(10-12)[1-210] symmetric tilt grain boundary in AlB2-type TiB2; RPBE (remark: not checked against measurements); work of separation (W_sep): 3.63 J m⁻²
the Σ57 (871)[-111] symmetric tilt grain boundary in fcc Al; RPBE (remark: not checked against measurements; the work of separation may be too high; may not be converged; may depend on the cell's size); work of separation (W_sep): 1.51 J m⁻²